Simulation summary

According to r²SCAN+D4, a neutral Cu monovacancy (site 4 of 4) in InCu7O4 (C2/m, no. 12) (24-atom cell, from the pure elements) has an energy of formation of 0.54 eV.
At the rev-vdW-DF2 level, a neutral Te-on-Se antisite in SnGeSeTe (R3m) (28-atom cell, from the pure elements) (remark: doubtful: it includes the strain energy of another functional's geometry) shows an energy of formation of 0.45 eV.
At the MACE-MPA-0 (machine-learned potential) level, a neutral Sb monovacancy (site 1 of 4) in In5AlN2Sb4 (Pm, no. 6) (24-atom cell, from the pure elements) shows an energy of formation of 1.20 eV.
According to r²SCAN, a neutral Si-on-Ge antisite in Ge3Si3N8 (P-6) (28-atom cell, from the pure elements) has an energy of formation of -2.61 eV.
According to GGA-PBE, a neutral vanadium-on-Zn antisite defect (next to 4 Ti and 8 Zn) in TiVZn6 (P4/mmm, no. 123) (32-atom cell, from the pure elements) has an energy of formation of 0.66 eV.
According to LAK, a neutral native Ta interstitial in TaC (P3m1, no. 156) (30-atom cell, C-rich) (remark: doubtful: it includes the strain energy of another functional's geometry) has an energy of formation of 2.50 eV.
At the r²SCAN level, a neutral Pb-on-Nb antisite in A15 Nb3Pb (Pm-3n) (32-atom cell, Pb-rich) (remark: doubtful: it includes the strain energy of another functional's geometry) shows an energy of formation of 1.08 eV.
According to PET-MAD-S 1.6 (machine-learned potential), a neutral Si monovacancy in A15 Cr3Si (32-atom cell, Si-rich) has an energy of formation of 4.34 eV.
At the GGA-PBEsol level, a neutral Cl monovacancy (site 2 of 3) in Li6Cl5Br (P2/m, no. 10) (24-atom cell, from the pure elements) shows an energy of formation of 4.61 eV.
According to GGA-PBE, a neutral Se-on-Cd antisite defect (next to 1 Se and 3 Te) in Cd2SeTe (P3m1, no. 156) (36-atom cell, from the pure elements) has an energy of formation of 2.06 eV.
According to GGA-PBE, a neutral Hf monovacancy in HfZrO4 (P-4m2, no. 115) (24-atom cell, from the pure elements) has an energy of formation of 16.17 eV.
According to WC, a neutral Ba monovacancy in cubic double perovskite Ba2NaOsO6 (30-atom cell, from the pure elements) (remark: doubtful: it includes the strain energy of another functional's geometry) has an energy of formation of 6.82 eV.